First-principles data

| Formula | Space group | Functional | Result |
|---|---|---|---|
| Sn4PoSe3 | No. 6 | r2SCAN+rVV10 | average Sn Bader charge 0.77 e; average Po Bader charge -0.48 e; average Se Bader charge -0.86 e |
| Mo2O3(PO4)2 | No. 11 | r2SCAN | 4d orbital population per Mo atom (occupied states) 3.4; Mo 4d-band center vs. VBM (occupied states) -4.36 eV; 3p orbital population per P atom (occupied states) 1.0; P 3p-band center vs. VBM (occupied states) -5.27 eV; 2p orbital population per O atom (occupied states) 4.8; O 2p-band center vs. VBM (occupied states) -2.86 eV |
| C16H14CoN2O5 | P-1 | HSE06 | computed energy band gap 3.2 eV |
| Ti5Pd6Cu | No. 71 | r2SCAN | formation energy -0.5 eV/atom |
| K3ReH6 | No. 225 | r2SCAN | density ρ 3.30 g/cm³ |
| Ag7TaS6 | No. 8 | r2SCAN shifted to the HSE06 gap | computed E_onset − E_g 0.52 eV; direct optical absorption onset E_onset at 10 μm⁻¹ 2.80 eV; absorption coefficient at 589 nm from direct transitions 0.44 per μm; ideal solar cell efficiency for a 0.5 μm thick absorber with direct absorption only 13.4 % |
| Ca2Au4Al3Ge | No. 115 | r2SCAN | Ca 3d PDOS at E_F (states/eV/Ca atom) 0.37; Au 5d PDOS at E_F (states/eV/Au atom) 0.092; Al 3p PDOS at E_F (states/eV/Al atom) 0.48; Ge 4s PDOS at E_F (states/eV/Ge atom) 0.060; Ge 4p PDOS at E_F (states/eV/Ge atom) 0.27 |
| SrBi2B4O10 | No. 2 | r2SCAN | CBM effective mass 3.70 m₀ |